First-principles data

Task: estimate the rev-vdW-DF2 result for Li3H(OH)2 (I4/mmm).
Answer: volume per atom 8.0 Å3/atom

Q: What does vdW-DF3-opt2 give for InOI (Pmmn)?
A: The exfoliation energy (E_exf) is 15.9 meV/Å².